Simulation summary

Compound & Symmetry & Method & Energy of formation [eV per atom] & measured \\
\hline
cubic silica & Fd-3m, cubic & r²SCAN & -3.00 & formation enthalpy -905.5 kJ/mol (high cristobalite, 298 K) \\
tetragonal GaSn2Ta5 & I4/mcm, tetragonal & r²SCAN & -0.14 & - \\
rhombohedral Co3Mg2Si & R-3m, rhombohedral & r²SCAN & -0.20 & - \\
monoclinic chromium(II,III) fluoride & C2/c, monoclinic & r2SCAN+rVV10 & -2.94 & - \\